Calculated properties

optB88-vdW//rev-vdW-DF2 run on RuO(OH)(a) → RuO2(a) + H(a) on the Ru(10-11) facet (remark: this method puts whole depositions too far uphill) finished: reaction energy at infinite separation of the adsorbed species = -0.27 eV